First-principles data

Task: estimate the DFT-r2SCAN result for Cl_S in laurite (ruthenium(IV) sulfide) (1 in 16).
Answer: energy of substitution 1.3 eV

Task: estimate the DFT-HSE06 result for Re_Si in magnesium metasilicate ilmenite (1 in 8).
Answer: energy of substitution 5.4 eV

Q: What does optB88-vdW give for Te substituting for Se in Pb4S3Se (Pmmm) (1 in 4) (remark: doubtful: it includes the strain energy of another functional's geometry)?
A: The energy of substitution is 0.7 eV.

Q: What does optB88-vdW give for Cu_Fe in oP10-iron tetraboride (1 in 8) (remark: doubtful: it includes the strain energy of another functional's geometry)?
A: The energy of substitution is 3.2 eV.